Computed values

formula, symmetry, case, method, average outward displacement of the defect's nearest neighbors [angstrom], greatest distance moved by any host atom [angstrom]
2H-TaS2, P6_3/mmc, "neutral S monovacancy (VS), 24-atom simulation cell", PBE+D3(BJ), 0.173, 0.415
tetragonal Mg6Zn2BN, P4/mmm, "neutral Zn monovacancy (VZn), 40-atom simulation cell", DFT (PBE), 0.098, 0.158
MnP-type PdGe, Pnma, "neutral Ge vacancy, 32-atom cell", DFT (r2SCAN), -0.004, 0.106
Ti2AlC MAX phase, -, "neutral Al antisite on the C site (AlC), 32-atom simulation cell", DFT (r2SCAN), 0.243, 0.244
rhombohedral CdInAlO4, R3m, "neutral In monovacancy (VIn), 28-atom simulation cell", DFT (PBEsol), 0.199, 0.268
orthorhombic PtNiSi2, Pmn2_1, "neutral Ni monovacancy (VNi), 32-atom simulation cell", DFT (PBE), -0.041, 0.131
HfTi3O8, Cmmm, "neutral O vacancy (site 3 of 3), 24-atom cell", DFT (PBEsol), 0.378, 0.443
AlAs, Pa-3, "neutral As-on-Al antisite, 32-atom cell", DFT (PBEsol), 0.027, 0.310
rhombohedral GaAl4As4Sb, R3m, "neutral Ga antisite on the As site (GaAs) (site 3 of 4), 40-atom simulation cell", DFT (PBEsol), -0.005, 0.080
tetragonal Mn2GaAl2Ge, P4mm, "neutral Mn monovacancy (VMn), 24-atom simulation cell", DFT (PBE), -0.029, 0.142
In2GaAlAs4, Pmm2, "neutral Al-on-As antisite (next to 2 Al and 2 Ga), 32-atom cell", DFT (PBEsol), 0.059, 0.139
rhombohedral ordered Sc0.5In0.5N, R-3m, "neutral Sc antisite on the In site (ScIn), 32-atom simulation cell", DFT (r2SCAN), -0.033, 0.050
orthorhombic Sr2Cu2SiGe, Pmm2, "neutral Ge monovacancy (VGe), 24-atom simulation cell", DFT (PBEsol), 0.181, 0.185
rhombohedral ordered Sn0.2Si0.8C, R3m, "neutral Si monovacancy (VSi) (site 2 of 4), 40-atom simulation cell", DFT (PBEsol), 0.258, 0.303
W2MoGeSi5, Fmm2, "neutral Si vacancy (next to 3 Ge, 3 Mo, 2 Si and 2 W), 27-atom cell", DFT-LDA, -0.014, 0.197
hexagonal ZrMoS4, P-6m2, "neutral S antisite on the Mo site (SMo), 24-atom simulation cell", rev-vdW-DF2, 0.092, 0.143